Calculated properties

Formula & Space group & Case & Functional & Remark & Excess energy over the bulk crystal (0 K) [eV/atom] & Excess energy per nominal surface area (0 K) [J/m²] \\
\hline
CuAl2 & I4/mcm, No. 140 & free-standing 1.35 nm diameter [100] nanowire, 60 atoms per unit cell, composition Al40Cu20 & PBEsol on rescaled r²SCAN geometries & not checked against measurements; partly reconstructed from the ideal cut & 0.417 & 1.57 \\
Al3Sc & Pm-3m, No. 221 & free-standing 0.95 nm diameter [110] nanowire, 24 atoms per unit cell, composition Al18Sc6 & PBEsol on rescaled r²SCAN geometries & not checked against measurements & 0.727 & 1.63 \\
Cu & Fm-3m, No. 225 & free-standing 1.14 nm thick (110) film, 9-atomic-layer-thick film & RPBE on rescaled r²SCAN geometries & not checked against measurements & 0.171 & 1.29 \\
Co & Fm-3m, No. 225 & free-standing 1.73 nm thick (100) film, 10-atomic-layer-thick film & RPBE on rescaled PBEsol geometries & not checked against measurements & 0.172 & 2.19 \\